{"compound": "Ti solute atom at the [1-10]-axis Σ11 symmetric tilt CSL boundary on the (113) plane of fcc Cu", "system": "one solute atom per 0.85 nm²", "method": "r2SCAN", "remark": "not checked against measurements", "segregation energy to the free surface, referenced to a substitutional solute in bulk Cu, without solute migration to another surface site after cleavage (negative favours segregation) [eV]": 0.29}